formula  space group  theory  shear modulus [GPa]  Young's modulus [GPa]
CrB-type ThCo  -  r2SCAN+rVV10  23  65
In4Te3Se  P2/c  r2SCAN+rVV10  16  44